DFT results

| crystal | system | method | remark | a_iso(⁶⁷Zn) [MHz] | ⁶⁷Zn anisotropic hyperfine constant b (A∥ = a + 2b) [MHz] |
|---|---|---|---|---|---|
| ZnO | nitrogen replacing oxygen (N_O), charge 0, spin 1/2, about Cs symmetry, nucleus: Zn with 3 O at 1.96 to 1.98 Å and 1 N at 2.01 Å, 2.01 Å from the atom with the most spin | HSE06 | its structure isn't quite that of the measured centre; the isotropic part lacks core polarization | -0.19 | 6.99 |